compound & system & theory & remark & E$_{f}$ per adsorbate at 1.0 nm⁻² (average, referenced to F$_{2}$(g)) [eV] & E$_{f}$ per adsorbate at 3.9 nm⁻² (average, referenced to F$_{2}$(g)) [eV] & E$_{f}$ per adsorbate at 5.9 nm⁻² (average, referenced to F$_{2}$(g)) [eV] & E$_{f}$ per adsorbate at 7.9 nm⁻² (average, referenced to F$_{2}$(g)) [eV] & E$_{f}$ per adsorbate at 9.9 nm⁻² (average, referenced to F$_{2}$(g)) [eV] \\
\hline
adsorbed layer of F atoms on Al/Ru-terminated RuAl(110) & 1.01 nm² of surface per periodic cell & optB88-vdW//rev-vdW-DF2 & not checked against measurements & -3.66 & -3.70 & -3.72 & -3.68 & -3.66 \\